DFT results

formula	space group	case	method	result
beta-germanium nitride	P6₃/m	bands: hse06, direction: fastest, kelvin: 300, field: 100, length: 50	ensemble Monte Carlo (on r²SCAN's valleys corrected by HSE06)	peak drift velocity vp of electrons 2.68 10⁷ cm/s; electric field to reach 90% of the maximum electron drift velocity 200 kV/cm; electric field at peak electron drift velocity 300 kV/cm; drop in electron drift velocity from its peak to its value at twice the peak field 25 %; electron drift velocity at 100 kV/cm 1.82 10⁷ cm/s; average carrier energy for electrons under a 100 kV/cm applied field 0.083 eV
ScMgCd14	P4/mmm	-	r2SCAN meta-GGA	enthalpy of formation -0.1 eV atom⁻¹
Cu₂GeHgS₃Se	Cm	-	r2SCAN meta-GGA	theoretical band gap Eg 0.2 eV
Ag2InAlSeS3	P1	-	r2SCAN meta-GGA	density ρ 4.68 g/cm^3; energy relative to the most stable decomposition products 20 meV/atom; crystal binding energy relative to isolated atoms 3.60 eV atom⁻¹
AgAlPd₄	C2/m	-	r2SCAN meta-GGA	modulus of elasticity in shear 43 GPa; Young's modulus of elasticity 118 GPa
AuPd₆Zr	P4/mmm	-	r2SCAN meta-GGA	Wulff-averaged surface energy 1.586 J/m2; flatness of the Wulff polyhedron 1.17; crystal elongation from the Wulff construction 1; sphericity of the equilibrium crystal shape 0.94; formation energy of a 5-nanometer particle -0.291 eV atom⁻¹
AgAl3As2Te2	C2	-	HSE06 hybrid DFT	theoretical band gap Eg 1.8 eV
cubic double perovskite barium zinc tungstate	-	-	derived from HSE06, and from the study of self-trapping (r²SCAN, with the carrier's self-interaction removed), with any spin-orbit correction	theoretical bandgap with any SOC correction, minus the depth of the electron polaron level 3.14 eV
Ba₂Cu₃NaS₅	C2/m	-	HSE06 hybrid DFT	theoretical band gap Eg 1.6 eV
Ag₂K₂SnTe₄	Fmm2	-	r²SCAN+rVV10	cell volume per atom 32 A^3/atom
Hf₄O	Cmce	(041)-oriented surface	r2SCAN meta-GGA	surface energy 2.0 J/m2
Ga₅Ta₆	P6₃/mmc	-	r2SCAN meta-GGA	density ρ 12.81 g/cm^3; energy relative to the most stable decomposition products 82 meV/atom; crystal binding energy relative to isolated atoms 5.89 eV atom⁻¹; total density of states (TDOS) at EF 0.46 per eV per atom
In₅Rh₂Sc₄	P2/m	(001)-oriented surface	r2SCAN meta-GGA	surface energy 1.0 J/m2
B₂BeC₂	Pmmn	-	r²SCAN+rVV10	theoretical band gap Eg 0.4 eV
Al₇O₄₄SbTe₁₆	P1	-	r²SCANh	theoretical smallest valence-to-conduction band separation at the same k-point 3.46 eV; density ρ 5.15 g/cm^3
F₈GeSn₂	C2/m	-	HSE06 hybrid DFT	theoretical smallest valence-to-conduction band separation at the same k-point 5.02 eV
alpha-AgSbS2	C2/c	(102) surface, against: InP	band alignment in G0W0 (on r²SCAN's bands)	E_vac − E_VBM at the G0W0 level 6.27 eV; G0W0 electron affinity 4.24 eV; G₀W₀ CBO vs. InP 0.30 eV; G₀W₀ VBO for holes coming from InP 0.28 eV; limiting band-offset barrier for carriers from InP (G₀W₀) 0.28 eV
ZrTi5N4	C2/m	interstitial C	r2SCAN meta-GGA	C binding energy (one added atom) 2.22 eV; excess volume of the cell with one added C atom over the pristine cell 2.6 Å^3; ΔM_tot of the cell on adding one C atom 0.00 μB
Al₃CaCu₂	P6/mmm	-	r2SCAN meta-GGA	√⟨v_F²⟩ 8.90 10⁵ m/s; plasma frequency ωp along a 5.58 eV; b-axis plasma frequency 5.58 eV; c-axis plasma frequency 5.36 eV
Ag₁₅Al₁₆KSe₂₄Te₈	P1	-	HSEsol	theoretical band gap Eg 2.2 eV
IrSiU	Pnma	-	r²SCAN+rVV10	maximum atomic magnetic moment μ_max 1.86 μB; volume magnetization μ0M 0.00 T; abs((N_↑ − N_↓)/(N_↑ + N_↓)) at EF 0.00 %; energy advantage of parallel spin alignment over the best alternative arrangement -59 meV per magnetic atom
La2Zn6Ge3	P-62m	-	r2SCAN meta-GGA	bulk modulus K 82 GPa
γ-Cu₃S₃Sb	-	-	the study of doping limits (r²SCAN+rVV10, against HSE06's band edges)	upper limit of the Fermi level under n-type doping, measured down from the CBM 1.01 eV
AuBa₂Bi	Fm3̄m	-	the study of doping limits (r²SCAN, against HSE06's band edges)	lowest Fermi level attainable by p-type doping, referenced to the VBM 0.37 eV